| Crystal | Symmetry | System | Theory | Remark | E_surf [J/m2] |
|---|---|---|---|---|---|
| (10-2)-oriented Ca3MgGe2O8 surface | P21/c | - | DFT (r2SCAN) | - | 1.01 |
| TbNiAl | P-62m | (11-21) surface, no spin | DFT (r2SCAN) | - | 1.39 |
| (102)-oriented TlCu4S3 surface | P4/mmm | - | DFT (r2SCAN) | - | 0.26 |
| (11-2)-oriented Ca5Ge2N6 surface | C2/c | - | DFT (r2SCAN) | - | 1.00 |
| L12 Pd3Sn | Pm-3m | (111) surface | r2SCAN+rVV10 | - | 1.60 |
| (110)-oriented anti-Th3P4-type La4Sb3 surface | - | - | r2SCAN+rVV10 | - | 1.07 |
| (110)-oriented SmPd3S4 surface | Pm-3n | - | DFT (r2SCAN) | - | 0.90 |
| (20-1)-oriented Hf15VO32 surface | Cm | - | DFT (r2SCAN) | may be polar | 1.41 |